Simulation summary

We ran r2SCAN+rVV10 on CuAl5 (space group P4/mmm) and found that its bulk modulus is 104 GPa.
We ran r2SCAN+rVV10 on BiInSe3 (space group Pnma) and found that its bulk modulus is 36 GPa.